Computed values

- tetragonal pentamolybdenum trisilicide in I4/mcm: PBEsol + defect scattering theory (remark: not checked against measurements; this defect holds the excess only above a site fraction of about 1e-08 at 400 °C) dilute-limit defect resistivity per at.% of excess Si, compensated by Si antisites on the Mo 4b sublattice 24.6 μΩ cm